Computed values

crystal, space group, theory, remark, result
Rb2PuCl6, P63mc, r²SCAN+rVV10, the magnetic order is undecided, total magnetic moment per atom 0.4 μ_B/atom
B2 nickel monoaluminide, Pm-3m, PBE, -, total magnetic moment per atom 0.0 μ_B/atom
Cs2KNbSn5, Cmcm, r²SCAN, -, formation enthalpy -0.2 eV atom⁻¹
ScAl(BO3)2, R-3, DD-r²SCANH, -, DD-r2SCANH minimum direct gap minus fundamental gap 0.32 eV